NiSbAs (#31) by r2SCAN+rVV10, harmonic => 1D u_rms(Sb) at 298 K (r2SCAN+rVV10) 0.0762 angstrom
ordered InSb₀.₂₅As₀.₇₅ (#215) by r2SCAN+rVV10, harmonic => 1D u_rms(Sb) at 298 K (r2SCAN+rVV10) 0.1064 angstrom